Zn in place of one Si atom in the top plane of the Ni/Si-terminated NiSi(010) surface, axes b < a < c; rev-vdW-DF2 (remark: this method missed its lab check on pure metals); substitution energy (Zn taken from solid Zn, Si returned to solid Si): 0.19 eV; segregation energy (from the like site 5.0 Å deep, negative if this site is favored): -0.51 eV
single Nb-for-Al substitution in the surface plane of RhAl(110) with mixed Al/Rh termination; rev-vdW-DF2 (remark: this method missed its lab check on pure metals); substitution energy (Nb taken from solid Nb, Al returned to solid Al): 1.51 eV; segregation energy (from the like site 4.3 Å deep, negative if this site is favored): -0.28 eV
one H atom in Mo(110) (substitutional site, top surface layer), H in a side position in the vacancy, including vacancy formation; rev-vdW-DF2 (remark: this method missed its lab check on pure metals; metastable, as the impurity lies lower away from the site); substitution energy (H taken from gaseous ½ H2, Mo returned to solid Mo): 0.84 eV; segregation energy (from the like site 4.4 Å deep, negative if this site is favored): -1.67 eV
Zr-site B in amorphous Ni₅₀Zr₅₀, avg. over sites; r²SCAN (remark: not checked against measurements; a learned potential made the glass; only 2 sites gave a value); substitution energy (against bulk B and bulk Zr): 0.11 eV
Ti in place of one Ru atom 0.3 Å below the Ru(10-11) surface; BEEF-vdW on rescaled rev-vdW-DF2 geometries (remark: the same calculation in rev-vdW-DF2 missed its lab check on pure metals); substitution energy (Ti taken from solid Ti, Ru returned to solid Ru): -1.21 eV; segregation energy (from the like site 4.4 Å deep, negative if this site is favored): -0.12 eV
Zn substituting for one Si atom at a depth of 4.6 Å in Si/Ti-terminated C54-TiSi₂(131), axes chosen so that a < b < c; rev-vdW-DF2 (remark: this method missed its lab check on pure metals); substitution energy (Zn taken from solid Zn, Si returned to solid Si): 1.07 eV
Pt in place of one Al atom in the top plane of the Al-terminated NiAl(100) surface; r2SCAN+rVV10 on rescaled rev-vdW-DF2 geometries (remark: the same calculation in rev-vdW-DF2 missed its lab check on pure metals; the clean slab may be magnetic); substitution energy (Pt taken from solid Pt, Al returned to solid Al): -0.79 eV
Ta on W's site in amorphous W50Si20N30, mean over sites; r²SCAN (remark: not checked against measurements; a learned potential made the glass); substitution energy (against bulk Ta and bulk W): -1.22 eV
substitutional Cu at the Ti site 1.1 Å below the Si/Ti-terminated Ti₅Si₃(0001) surface; r2SCAN+rVV10 on rescaled rev-vdW-DF2 geometries (remark: the same calculation in rev-vdW-DF2 missed its lab check on pure metals; the slab may have a lower magnetic state); substitution energy (Cu taken from solid Cu, Ti returned to solid Ti): 2.00 eV; segregation energy (from the like site 3.8 Å deep, negative if this site is favored): 0.44 eV
Sc substituting for one Si atom at a depth of 0.4 Å in Sc-terminated ScSi(010), lattice constants c < a < b; BEEF-vdW on rescaled rev-vdW-DF2 geometries (remark: the same calculation in rev-vdW-DF2 missed its lab check on pure metals; run without spin, though it may be magnetic); substitution energy (Sc taken from solid Sc, Si returned to solid Si): 2.56 eV
W-site Na in amorphous Ni₅₅W₄₅, avg. over sites; PBEsol on r2SCAN geometries (remark: not checked against measurements; a learned potential made the glass; only 1 site gave a value); substitution energy (against bulk Na and bulk W): 2.81 eV
P on Ru's site in amorphous Ru46W28N26, mean over sites; r²SCAN (remark: not checked against measurements; a learned potential made the glass; only 2 sites gave a value); substitution energy (against bulk P and bulk Ru): -1.11 eV